{"formula": "Tl2FeP2O6", "sg": "#12", "xc": "r²SCAN+U", "volume [Å³/atom]": 14}
{"formula": "ordered Sc2Te2.5S0.5", "sg": "#12", "xc": "r²SCAN+rVV10", "volume-normalised absorption cross-section of a small spherical particle in water over 400–700 nm [μm²/μm³]": 15, "volume-normalised absorption cross-section of a small spherical particle in water over 700–1350 nm [μm²/μm³]": 2.7}
{"formula": "RbPuF5", "sg": "#15", "xc": "HSE06", "calculated smallest direct gap [eV]": 3.76}
{"formula": "RhIrPd", "sg": "#164", "xc": "r2SCAN", "450 nm reflectance [%]": 76, "550 nm reflectance [%]": 78, "633 nm reflectance [%]": 79, "650 nm reflectance [%]": 80}
{"formula": "Sc4IrAu3", "sg": "#123", "xc": "r2SCAN", "imaginary part of the dielectric constant due to interband transitions at 0.5 eV": 39, "imaginary part of the dielectric constant due to interband transitions at 0.75 eV": 20, "imaginary part of the dielectric constant due to interband transitions at 1 eV": 14, "imaginary part of the dielectric constant due to interband transitions at 1.25 eV": 9.8, "imaginary part of the dielectric constant due to interband transitions at 1.5 eV": 8.4, "imaginary part of the dielectric constant due to interband transitions at 2 eV": 5.6}
{"formula": "BaY2S4", "sg": "Pnma", "xc": "HSE06", "calculated electronic band gap [eV]": 2.6}
{"formula": "LaPtAu4", "sg": "#160", "xc": "r2SCAN", "DOS at EF with SOC [per eV per atom]": 0.56}
{"formula": "Ti4MnPd", "sg": "#123", "xc": "r2SCAN", "resistivity–mean free path product along the worst axis [×10⁻¹⁶ Ω m²]": 36.4}
{"formula": "VRh6Ir2", "sg": "#12", "xc": "r2SCAN", "resistivity–mean free path product along the worst axis [×10⁻¹⁶ Ω m²]": 11.4}
{"formula": "TlBeScS3", "sg": "#63", "xc": "r2SCAN", "formation enthalpy [eV per atom]": -1.4}
{"formula": "La2Pd4CuAl3", "sg": "#115", "xc": "r2SCAN", "resistivity–mean free path product along the worst axis [×10⁻¹⁶ Ω m²]": 31.7}
{"formula": "Ag4CuSn3Se8", "sg": "#12", "xc": "r2SCAN", "calculated fundamental gap including spin–orbit effects [eV]": 0.00}
{"formula": "Rh7Al", "sg": "#225", "xc": "r2SCAN", "average volume of rhodium atoms by Bader partitioning [Å^3]": 14.9, "average volume of aluminum atoms by Bader partitioning [Å^3]": 5.2}
{"formula": "ordered Cs0.5Rb1.5HgSn", "sg": "#6", "xc": "r2SCAN", "average volume of cesium atoms by Bader partitioning [Å^3]": 44.2, "average volume of rubidium atoms by Bader partitioning [Å^3]": 34.9, "average volume of mercury atoms by Bader partitioning [Å^3]": 43.0, "average volume of tin atoms by Bader partitioning [Å^3]": 55.0}
{"formula": "TiPt5Si", "sg": "#123", "xc": "r2SCAN", "free-carrier plasma frequency [eV]": 2.91, "Fermi velocity vF (rms) [×10⁵ m/s]": 4.97, "bulk resistivity × electron mean free path [×10⁻¹⁶ Ω m²]": 36.8, "minimum plasma frequency [eV]": 2.80, "largest principal plasma frequency [eV]": 3.11, "product of resistivity and electron mean free path along the most favourable axis [×10⁻¹⁶ Ω m²]": 33.3}
{"formula": "MnAu7", "sg": "#225", "xc": "r2SCAN", "N_3d(EF) of Mn in states/(eV·Mn atom)": 0.31, "N_5d(EF) of Au in states/(eV·Au atom)": 0.11}
{"formula": "ZrNb2Ru3", "sg": "#65", "xc": "r2SCAN", "size of the Nb NMR quadrupolar coupling CQ [MHz]": 2.53, "position of the highest-frequency peak in the niobium NQR spectrum [MHz]": 0.411}
{"formula": "Ca3GeCl8", "sg": "#166", "xc": "r²SCAN+rVV10 shifted to the HSE06 gap", "static index of refraction (electronic only)": 1.82, "high-frequency relative permittivity": 3.30, "refractive index at 589 nm": 1.86, "long-wavelength birefringence": 0.070, "optical birefringence at 589 nm": 0.076, "Abbe number": 27}
{"formula": "BaSrTiS4", "sg": "#11", "xc": "r²SCAN+rVV10", "stiffness matrix element C44 [GPa]": 17.6, "stiffness matrix element C55 [GPa]": 27.3, "stiffness matrix element C66 [GPa]": 4.8, "stiffness matrix element C15 [GPa]": -17.0, "stiffness matrix element C25 [GPa]": -1.0, "stiffness matrix element C35 [GPa]": 7.3}
{"formula": "Ba3TeO4Cl2", "sg": "#38", "xc": "r2SCAN", "a-axis hole mass mh,a [m_0]": 3.4, "hole effective mass along the b axis [m_0]": 3.6, "mh* along c [m_0]": 17}
{"formula": "TlMgTiCl6", "sg": "#9", "xc": "r²SCAN+U+rVV10 shifted to the HSE06 gap", "calculated absorption onset relative to the band gap [eV]": 0.18, "direct-transition absorption onset at α = 10 × 10⁴ cm⁻¹ [eV]": 4.67, "absorption coefficient at 589 nm from direct transitions [per μm]": 0.00, "ideal solar cell efficiency for a 0.5 μm thick absorber with direct absorption only [%]": 2.4}
{"formula": "CaPtGa2", "sg": "Cmcm", "xc": "r2SCAN", "width of the hyperbolic region [eV]": 0.00, "mean imaginary part of the interband dielectric function from 800 to 2500 nm": 27}
{"formula": "Nb3RhC", "sg": "#63", "xc": "r2SCAN", "unscreened Drude plasma frequency ħω_p [eV]": 3.62, "smallest principal Drude plasma energy ħω_p [eV]": 3.35, "lowest volume plasmon energy Ep [eV]": 20.76, "LSPR quality factor −ε′/ε″ (λ = 633 nm)": 0.05, "solar absorptance αs (opaque) [%]": 39, "fraction of daylight transmitted by a 10-nm-thick film [%]": 19}
{"formula": "Ti3Fe2Co", "sg": "#123", "xc": "r2SCAN", "CIE L*": 78, "color coordinate a*": 2, "b* value": 1, "metric chroma C*ab": 2}
{"formula": "PrNdGeI2", "sg": "#156", "xc": "r²SCAN+rVV10", "volume [Å³/atom]": 36}
{"formula": "Pr10C4Br15", "sg": "#2", "xc": "r²SCAN+rVV10", "shear modulus G [GPa]": 15.7, "elastic modulus [GPa]": 39.9, "Poisson's ratio": 0.27, "ρ_calc [g/cc]": 5.15, "bulk modulus (K) [GPa]": 28.8, "universal anisotropic index": 1.6}
{"formula": "SmBiW2O9", "sg": "#62", "xc": "r2SCAN", "number of 5d electrons per tungsten atom in filled states": 3.1, "VBM-referenced center of mass of the occupied W 5d partial DOS [eV]": -4.19, "number of 2p electrons per oxygen atom in filled states": 4.8, "VBM-referenced center of mass of the occupied O 2p partial DOS [eV]": -2.47}
{"formula": "VCoB3", "sg": "#63", "xc": "r2SCAN", "N_3d(EF) of V in states/(eV·V atom)": 0.94, "N_3d(EF) of Co in states/(eV·Co atom)": 0.55, "N_2p(EF) of B in states/(eV·B atom)": 0.053}
{"formula": "YZr2Ga4", "sg": "I4/mmm", "xc": "r2SCAN", "resistivity–mean free path product along the worst axis [×10⁻¹⁶ Ω m²]": 19.6}
{"formula": "La4MgIn3", "sg": "#139", "xc": "r2SCAN", "principal component of the electric field gradient at the lanthanum site [×10²¹ V/m²]": 2.36, "lanthanum electric field gradient (EFG) asymmetry parameter": 0.07, "size of the La NMR quadrupolar coupling CQ [MHz]": 11.7, "position of the highest-frequency peak in the lanthanum NQR spectrum [MHz]": 2.52, "principal component of the electric field gradient at the magnesium site [×10²¹ V/m²]": 0.19, "magnesium electric field gradient (EFG) asymmetry parameter": 0.00}
{"formula": "Pb3Zn3V2TeO14", "sg": "P321", "experimental value": "density 6.343 g/cm³ (trigonal, X-ray density, X-ray diffraction)", "xc": "r2SCAN", "shear modulus G [GPa]": 23.6, "elastic modulus [GPa]": 63.2, "Poisson's ratio": 0.34, "ρ_calc [g/cc]": 6.30, "bulk modulus (K) [GPa]": 63.3, "universal anisotropic index": 0.35}
{"formula": "YU3P4", "sg": "#65", "xc": "r2SCAN", "resistivity–mean free path product along the worst axis [×10⁻¹⁶ Ω m²]": 30.0, "current spin polarization [%]": -44}